Calculated properties

ZnGaPS (R3m) (biaxially strained by -1.5% in the (0001) plane, cell otherwise fixed) was studied in HSE06@PBE, where its theoretical band gap equals 2.61 eV.

Si (Ia-3) (-2% biaxial strain in the (001) plane) was studied in DFT-LDA, where its energy relative to the unstrained cell equals 9.042 meV/atom and its mean in-plane stress, positive in tension equals -4.232 GPa.

A two-dimensional (2D) nanosheet of ZrSnSSe3 was studied in r²SCAN+SOC (remark: doubtful), where its electron affinity equals 5.96 eV.

Within PBE0@PBE, Cd2SSe (P3m1) (+1.5% uniaxial strain along [11-20], other dimensions held) is found to have a theoretical smallest direct gap of 2.284 eV.

Within DFT (PBE), ScNi6Al6 (Immm) is found to have a lattice constant a of 4.912 Å, a lattice constant b of 8.213 Å and a lattice constant c of 8.540 Å.

Within SCAN, Ti2PtAu (P4/mmm) (remark: doubtful: it includes the strain energy of another functional's geometry) is found to have a formation energy of -0.87 eV/atom.

TiMoCu2 (P4mm) was studied in MACE-MPA-0 (machine-learned potential), where its formation energy equals 0.03 eV/atom.

ordered Ga0.875Al0.125N (Cm) (uniaxial strain ε = -1% along [010]) was studied in GFN1-xTB (tight binding), where its energy relative to the unstrained cell equals 0.584 meV/atom and its uniaxial stress, positive in tension equals -1.458 GPa.

Within DFT (PBE), TiIn (Pm-3m) is found to have a formation energy of -0.01 eV/atom.

CeCdCuO4 (I4mm) was studied in LDA+U, where its density of states within about 0.2 eV of the Fermi level equals 0.151 states/eV per atom.

W2SSe3 (P3m1) (-0.75% biaxial strain in the (0001) plane) was studied in GFN1-xTB (tight binding), where its volume equals 18.1 Å³/atom.

NaZnP (P6_3mc) (at the lattice parameters of NaSnP) was studied in DFT (PBEsol), where its density of states within about 0.2 eV of the Fermi level equals 0.139 states/eV per atom.

In2GaN3 (Pm) (uniaxial strain ε = -1.2% along [010]) was studied in PET-OMat-S (machine-learned potential), where its energy relative to the unstrained cell equals 1.176 meV/atom and its uniaxial stress, positive in tension equals -2.186 GPa.

A15 V3Si (Pm-3n) (+1% biaxial strain in the (001) plane) was studied in r2SCAN meta-GGA (remark: doubtful: the average over energy may be far from the value at the Fermi level itself, and can even change the other way), where its density of states within about 0.2 eV of the Fermi level equals 1.309 states/eV per atom.

Within DFT (PBE), a two-dimensional (2D) nanosheet of AlB3N2P2 (strained +3% along both in-plane axes) (remark: doubtful) is found to have an ionization energy of 5.65 eV.

Within DFT-LDA, ordered W0.5Mo0.5Se2 (P-6m2) ((0001) in-plane biaxial strain of +2.4%) is found to have a hole mass (harmonic mean over directions) of 0.748 m_e, an energy relative to the unstrained cell of 15.43 meV/atom and a mean in-plane stress, positive in tension of 5.324 GPa.